Computed values

Formula & Symmetry & Case & Method & Remark & Result \\
\hline
Mg3Bi2 & R-3c & (0001) surface, 8.6 Å film & DFT-PBEsol & - & conduction band minimum below the vacuum level 3.6 eV \\
IrGeSe & P21 & - & DFT-PBEsol & without LO-TO splitting & highest Γ-point phonon frequency 308 cm^-1 \\
tetragonal GaAl$_{2}$P$_{2}$As & I$\bar{4}$m2 & - & GFN1-xTB (tight binding) & - & elastic stiffness c44 44.87 GPa; Poisson's ratio (Voigt–Reuss–Hill average) 0.283; estimated Vickers hardness (empirical correlation) 5.239 GPa \\
LaZrGe & P4/nmm & neutral La vacancy, 24-atom cell, from the pure elements & DFT-r2SCAN & - & E$_{form}$ 2.9 eV \\
monoclinic Ge$_{3}$Sb$_{2}$SeTe$_{5}$ & Cm & $\mathrm{Cu_{i}}^{0}$ center, 33-atom simulation cell & HSEsol & - & density of states within about 0.4 eV of the Fermi energy 0.305 states/eV per atom \\
cubic ZrBi(001) surface & P2$_{1}$3 & 5.8-Å-thick slab & DFT-r2SCAN & - & density of states within about 0.4 eV of the Fermi energy 0.592 states/eV per atom \\
RuRh2NiAl4 & P4mm & (110) surface, 8.4 Å film & DFT-HSE06 & - & vacuum work function 4.8 eV \\
triclinic Cd$_{3}$Hg$_{2}$STe$_{4}$ & P1 & - & DFT-PBEsol & doubtful: it relaxed to a cell whose proportions differ from the given one's by over 8% & calculated E$_{gap}$ 0.0 eV \\
tetragonal Ni$_{8}$In$_{2}$P & P4/mmm & $\mathrm{S_{P}}$ center, on 1 of 4 sublattice sites & DFT-r2SCAN & - & energy of substitution 0.8 eV \\
hexagonal Ta$_{4}$C$_{2}$SbAs & P$\bar{6}$m2 & $\mathrm{Ge_{As}}$ center, on 1 of 4 sublattice sites & DFT-r2SCAN & - & energy of substitution 0.6 eV \\
CsNaTe & P4/nmm & (100) surface, 13.1 Å film & PET-OMat-S (machine-learned potential) & - & specific surface energy 0.2 J/m² \\
tetragonal ScCo$_{4}$Al$_{8}$ & I4/mmm & $\mathrm{Al_{Co}}^{0}$ center, 26-atom simulation cell & DFT-r2SCAN & - & mean outward relaxation of the nearest neighbours around the defect 0.070 Å; maximum atomic displacement in the host lattice 0.149 Å \\
AgAuCuSn & - & (010) surface slab, thickness: approx. 9 Å, indexing: ordered cell, substitution: In for outermost Ag & DFT-HSE06 & - & calculated E$_{gap}$ 0.0 eV \\
monoclinic Au$_{8}$Cu$_{4}$Bi & C2/m & $\mathrm{Ni_{Au}}$ center (14-fold site), on 1 of 16 sublattice sites & PET-OMat-S (machine-learned potential) & - & energy of substitution 0.5 eV \\
tetragonal LaIrPtSi$_{2}$(100) surface & P4/nmm & 4.2-Å-thick slab & DFT-r2SCAN & - & mean nearest-neighbor separation 2.502 Å; distance between the top and bottom atomic planes of the slab 2.362 Å; shortest interatomic contact 2.352 Å \\
monoclinic Hf$_{2}$TiSe$_{4}$Te$_{2}$ & Cm & 2D sheet, 2-layer slab & rev-vdW-DF2 & - & density of states within about 0.2 eV of the Fermi energy 0.270 states/eV per atom \\